Computed values

With r2SCAN+rVV10, we obtain for AcSI (R-3m) a mean Bader charge (Ac) of 2.08 e, a mean Bader charge (S) of -1.37 e and a mean Bader charge (I) of -0.72 e.
Calculations on Yb5Fe4Al17Si6 (P4/mmm) with r2SCAN yield a mean Bader charge (Yb) of 1.19 e, a mean Bader charge (Fe) of -2.13 e and a mean Bader charge (Si) of -0.98 e.